{"formula": "W(110) (bare) against a-Si₃N₄ terminated by NH₂ at 4.3 per nm² and NH at 4.3 per nm²", "case": "initial uptake of bis(ethylbenzene)molybdenum after the inhibitor butanal (100 Pa; a layer with a one-molecule gap in each cell wherever it stays), precursor at 10 Pa", "xc": "transition-state theory on rev-vdW-DF2//r2SCAN+rVV10 (no better than guessing on published processes)", "remark": "this method missed its lab check on sticking probabilities; first steps on ideal surfaces, not a film's selectivity; one patch of a glass that a learned potential made; the slab has a lower form; this approach missed its lab check on selectivity; uptake on Si3N4 is rough; uptake on W(110) may be too high", "log10 of the uptake rate ratio of W(110) to Si₃N₄ at 150 °C": 17.7, "log10 of the uptake rate ratio of W(110) to Si₃N₄ at 250 °C": 14.4, "log10 of the uptake rate ratio of W(110) to Si₃N₄ at 350 °C": 12.1}